Simulation summary

dissociation of gaseous GeH(NH₂)₃ into GeH(NH₂)₂ and NH₂ / B2GP-PLYP-D3(BJ)//ωB97X-D3(BJ) (remark: not checked against measurements) / bond cleavage energy at 0 K: 3.71 eV
amorphous gallium zinc oxide with an atomic Ga:Zn ratio of 1:1, Zn atom (neighbours O at 1.95, 1.99 and 2.05 Å; nearest metal Ga at 2.67 Å; 1.63 Å from the defect) with the most spin in its sphere at an O vacancy (charge +1; the missing O was bonded to 1 Ga and 2 Zn; nearest metals Ga at 1.6 Å, Zn at 1.6 Å, Zn at 2.5 Å, Ga at 3.3 Å and Ga at 3.3 Å) / LAK on r2SCAN geometries (remark: a learned potential made the glass; this form is never the stable one in HSE06) / s-orbital spin population in the atom's PAW sphere: 0.087 electrons / p-projected spin density integrated over the atomic PAW sphere: 0.070 electrons / d-orbital spin population in the atom's PAW sphere: -0.001 electrons